{"compound": "WRuCoTe6", "space_group": "Pnma, No. 62", "method": "r2SCAN+rVV10", "largest atomic moment [μB]": 0.64, "magnetisation [T]": 0.00, "size of the spin polarisation at Fermi level [%]": 0.00, "lead of parallel spins over the best other order [meV per magnetic atom]": -13}